DFT results

polar o-phase (Pca21) Hf$_{0.5}$Zr$_{0.5}$O$_{2}$ (111) film with 5 layers of metal ions and vacuum on both sides, polar along c, Hf and Zr ordered in alternate layers, after adsorption of 4 HF on each face of the 45 Å² cell; r2SCAN+rVV10 (remark: the same calculation in HSE06 missed its lab check; some molecules are loosely bound and turn easily; sensitive to the arrangement of H; the k-mesh can miss a band edge); ionisation potential from the bulk valence band maximum at the positively polarised face: 6.40 eV